DFT results

Q: What does DFT (r2SCAN) give for an O atom (bonded to 2 In and 2 Ga; 3.67 Å from the defect) at interstitial H (charge -1; as H on metal; nearest metals Zn at 1.7 Å, Ga at 1.7 Å, Zn at 2.7 Å, Ga at 3.2 Å and Ga at 3.2 Å) in amorphous InGaZnO4 (remark: not checked against measurements; a learned potential made the glass; usually not the lowest form at this charge; without the cell's charged background, about 0.2 eV higher per unit of positive charge; with the core hole its sign may differ)?
A: The O 1s binding energy shift without final-state effects, relative to the O average in the defect-free film is -0.34 eV and the initial-state chemical shift of the O 1s XPS binding energy from the same atom's defect-free value is -0.48 eV.